Calculated properties

Q: What does PET-OMat-S (machine-learned potential) give for the (100) facet of iron boride (FeB) in Cmcm (5.7 Å film)?
A: The E_surf is 3.14 J m-2.

Task: estimate the DFT-r2SCAN result for Pt_Li in rubidium lithium chromium oxide (RbLiCrO4) in P6_3 (1 in 6).
Answer: avg. dopant–NN distance (4 neighbors) 2.001 angstrom and ΔV_atom/V_atom 0.469 %

Task: estimate the HISS result for a 2D sheet of TlRuOCl4.
Answer: near-Fermi-level density of states (DOS, window half-width ≈ 0.4 eV) 0.299 states/eV per atom

Q: What does TASK give for a neutral Cu interstitial in Bi3SbS3Te3 in Cm (30-atom cell) (remark: doubtful: the moment doesn't fit the electron count, so bands are partly filled on this k-mesh)?
A: The M_tot per cell is 0.525 Bohr magnetons and the largest local spin magnetic moment μ_spin is 0.064 Bohr magnetons.

Q: What does DFT-r2SCAN give for the (110) surface of Nb5WMn4 in P4/mmm (6.5 Å film)?
A: The work function is 4.48 eV.

Task: estimate the mBEEF result for CsRbSr2Cl6 in Cmmm (remark: doubtful: the cell and its end members may not have kept one structure).
Answer: mixing energy relative to CsSrCl3 and RbSrCl3 in the P4/mbm structure 2.277 meV atom⁻¹

Task: estimate the DFT-r2SCAN result for a neutral S vacancy in Hg3ZnS4 in P-43m (32-atom cell, from the pure elements).
Answer: ΔE_f 1.60 eV

Task: estimate the vdW-DF-C09 result for La5Ga2 in C2/c.
Answer: near-Fermi-level density of states (DOS, window half-width ≈ 0.4 eV) 1.198 states/eV per atom

Q: What does DFT-HSE06 give for the (110) facet of TiW4 intermetallic in I4/m (10.0 Å film)?
A: The calculated electronic band gap is 0.00 eV.

Task: estimate the DFT-PBEsol result for neutral V_Ba in barium platinum arsenide (BaPt2As2) in I4/mmm (25-atom cell, from the pure elements).
Answer: ΔE_f 4.19 eV

Q: What does DFT-r2SCAN give for neutral V_Al in indium aluminum nitride (In3AlN4) in Pmm2 (32-atom cell)?
A: The M_tot per cell is 3 Bohr magnetons and the largest local spin magnetic moment μ_spin is 0.563 Bohr magnetons.

Task: estimate the HSE12s result for Au_Ag in AgSnBi intermetallic in F-43m (25% Au) (remark: doubtful).
Answer: near-Fermi-level density of states (DOS, window half-width ≈ 0.4 eV) 0.359 states/eV per atom